low quartz (silica), N substituting for O next to As substituting for Si, charge -1, spin 1/2, about C1 symmetry, nucleus: As with 1 N at 1.70 Å and 3 O at 1.80 to 1.95 Å, part of the defect and with the most spin | hybrid DFT (HSE06) (remark: this charge is never the stable one) | ⁷⁵As nuclear quadrupole coupling constant -208 MHz | η 0.25 | N↑ − N↓ in the atom's Voronoi cell 0.379 electrons | s-orbital spin population in the atom's PAW sphere 0.150 electrons | p contribution to the site's PAW-sphere spin magnetisation 0.110 electrons | d-orbital spin population in the atom's PAW sphere 0.008 electrons